First-principles data

Within DD-PBE0 on HSE06 geometries, manganese substituting for hafnium in monoclinic hafnium dioxide (space group P2₁/c, monoclinic) (charge -2, spin 5/2, about C1 symmetry, nucleus: O with 3 Hf at 2.08 to 2.20 Å and 1 Mn at 2.34 Å, 2.34 Å from the atom with the most spin) is found to have an isotropic part of the ¹⁷O hyperfine tensor of -5.60 MHz, a ¹⁷O dipolar hyperfine coupling T (A∥ = a_iso + 2T) of -1.16 MHz, a nuclear quadrupole coupling constant of ¹⁷O of 0.55 MHz and an integrated spin magnetization in the atom's Voronoi volume of 0.037 electrons.
An interstitial nitrogen atom in α-quartz silicon dioxide (charge -2, spin 1/2, about C1 symmetry, nucleus: O with 2 Si at 1.71 to 1.76 Å, part of the defect, 2.14 Å from the atom with the most spin) was studied in PBEsol on HSE06 geometries (remark: this charge is never the stable one), where its isotropic part of the ¹⁷O hyperfine tensor equals -14.5 MHz, its ¹⁷O dipolar hyperfine coupling T (A∥ = a_iso + 2T) equals -47.8 MHz, its nuclear quadrupole coupling constant of ¹⁷O equals 4.39 MHz and its integrated spin magnetization in the atom's Voronoi volume equals 0.286 electrons.